{"compound": "amorphous GaZnO_x (Ga/Zn = 2/1)", "system": "O atom (bonded to 2 Ga and 1 Zn; 3.66 Å from the defect) at interstitial H (charge -1; as H on metal; nearest metals Zn at 1.6 Å, Zn at 1.7 Å, Zn at 2.8 Å, Ga at 3.0 Å and Zn at 3.1 Å)", "method": "r²SCAN", "remark": "not checked against measurements; a learned potential made the glass; usually not the lowest form at this charge; without the cell's charged background, about 0.2 eV higher per unit of positive charge; with the core hole its sign may differ", "initial-state O 1s binding-energy shift (relative to its element's mean in the defect-free film) [eV]": 0.20, "initial-state O 1s binding-energy shift (relative to the same atom without the defect) [eV]": 0.07}
{"compound": "clean anatase-TiO2(101) slab", "system": "F atom (bonded to Cl) of intact adsorbed ClF3, coverage 0.86 per nm²", "method": "PBEsol ΔSCF on r2SCAN+rVV10 geometries", "remark": "its lab check passed, but had no case like this; at best metastable, as a reacted form is lower; less sure, as electrons probably drifted into a level that the hole pulls down", "core-level F 1s binding energy (from the vacuum level of the adsorbate-free surface, calibrated to one measured line) [eV]": 690.71}
{"compound": "W on Ga's site near the interface of amorphous SiO2 on β-Ga2O3(-201)", "system": "2.6 Å into the β-Ga2O3 from interface 1", "method": "HISS", "remark": "one site in one model; shallow levels aren't counted", "stable charge with the Fermi level at the VBM of β-Ga2O3 [e]": 3, "stable charge with the Fermi level at the CBM of β-Ga2O3 [e]": 0.00}
{"compound": "the aqueous equilibrium [Cd(C2H4NO2)(H2O)4]⁺ + C2H4NO2⁻ ⇌ [Cd(C2H4NO2)2(H2O)2] + 2 H2O", "system": "ligand, in any protonation state: glycinate", "method": "r2SCAN-D4/SMD//B3LYP-D4 with no outer waters", "remark": "the same calculation in ωB97M-V/SMD missed its lab check; the method's mean absolute error on like measurements is 10.1 log units", "log10 of the binding constant at 25 °C": 10.1}
{"compound": "MoOCl4 adsorbed on Si-terminated Mo3Si(110) precovered with 5.9 CH3 per nm²", "system": "1.35 nm² cell", "method": "optB88-vdW//rev-vdW-DF2", "remark": "the same calculation in rev-vdW-DF2 missed its lab check on clean surfaces; the layer rearranges into a higher form than its reference, and a lower one may exist", "adsorption energy (negative if bound) [eV]": -2.40, "change in adsorption energy from the clean surface (positive if weaker) [eV]": 1.10}
{"compound": "H diffusion along the coincidence interface of Mo(110) with Ti(0001)", "system": "matched at 15:14 surface cells, rotated by 0.4°, Ti strained by 1.4% and -0.6%", "method": "RPBE", "remark": "the same calculation in r2SCAN missed its lab check; an idealized interface; the defect probably lies lower away from the interface; a lower structure of the clean boundary exists", "activation energy including any defect formation (along [-111]) [eV]": 0.42, "activation energy including any defect formation (along [1-12]) [eV]": 0.31, "activation energy in the easiest direction minus the bulk's [eV]": 0.15, "activation energy in the easiest direction minus the bulk's, plus the segregation energy [eV]": -0.89}
{"compound": "amorphous InZnO_x (In/Zn = 1/3)", "system": "O atom (bonded to 5 Zn; 3.91 Å from the defect) at interstitial H (charge -1; as a hydroxyl; nearest metals Zn at 2.3 Å, Zn at 2.5 Å, Zn at 2.7 Å, In at 2.7 Å and In at 2.7 Å)", "method": "r²SCAN", "remark": "not checked against measurements; a learned potential made the glass; it may ionize in a larger cell; metals trap two of the electrons, and in HSE06 such forms are almost never as stable as charge +1; without the cell's charged background, about 0.2 eV higher per unit of positive charge; with the core hole its sign may differ", "initial-state O 1s binding-energy shift (relative to its element's mean in the defect-free film) [eV]": -0.35, "initial-state O 1s binding-energy shift (relative to the same atom without the defect) [eV]": -0.08}
{"compound": "amorphous GaZnO_x (Ga/Zn = 5/1)", "system": "Ga atom (bonded to 5 O at 1.86 to 2.04 Å) (the higher in coupling of 2 such), defect-free, quenched sample 8", "method": "r²SCAN", "remark": "such values missed their lab check; a learned potential made the glass", "quadrupole coupling C_Q of ⁷¹Ga [MHz]": 12.2, "field-gradient asymmetry η": 0.75}